Calculated properties

OH-terminated α-cristobalite SiO₂(101) with 4.9 single Si-OH groups per nm², band of the O-H stretch of hydrogen-bonded OH bonded to Si (the lower in wavenumber of 2 such; one mode per cell) at the reacting site after the step Hf-O-H* + ZnEt2 → Hf-O-ZnEt* + C2H6 (earlier: HfCl4 binds at O-H and loses Cl as HCl, then H2O replaces the grafted group's Cl with OH, releasing HCl (three times)), 1.6 nm² cell by r²SCAN+rVV10 (remark: such values missed their lab check in r2SCAN+rVV10; the product may have lower forms; rough for a hydrogen-bonded group) => anharmonic wavenumber (Morse estimate) 2589 cm-1
cubic (zinc-blende) ZnS(110) with H₂S adsorbed two-thirds molecularly and one-third dissociatively as SH and H, at one molecule per surface Zn site, band of the antisymmetric S-H stretch of hydrogen-bonded SH2 bonded to Zn (one mode per cell) at the reacting site after the step S-H* + MoO2Cl2 → S-MoO2Cl* + HCl, 1.2 nm² cell by r²SCAN+rVV10 (remark: the product may have lower forms; rough for a hydrogen-bonded group) => anharmonic wavenumber (Morse estimate) 2157 cm-1